First-principles data

rhombohedral Cs2NaAl3F12 (R-3m, #166)
functional: HSE
electronic dielectric constant: 1.99
index of refraction: 1.41
refractive index anisotropy (Δn): 0.004
optical reflectivity at photon energies below E_g: 0.029
α_e: 15.4 Å³ per formula unit

trigonal HgGeS (P3m1, #156), n-type conduction
functional: r2SCAN+SOC
remark: The undoped crystal's own electrons and holes change the coefficient by 10 μV/K or more up to 10¹⁹ per cm³ at 900 K, and the second set's often at heavier doping and lower temperature too. Those values hang on the gap, and on giving electrons and holes the same relaxation time. r2SCAN usually makes a gap too narrow. HSE06 gives these bands a gap of 0.94 eV
Seebeck coefficient at 300 K and a carrier concentration of 1e+18 cm⁻³: -433 μV K⁻¹
Seebeck coefficient at 300 K and a carrier concentration of 1e+19 cm⁻³: -240 μV K⁻¹
Seebeck coefficient at 300 K and a carrier concentration of 1e+20 cm⁻³: -83 μV K⁻¹
Seebeck coefficient at 300 K and a carrier concentration of 1e+21 cm⁻³: -28 μV K⁻¹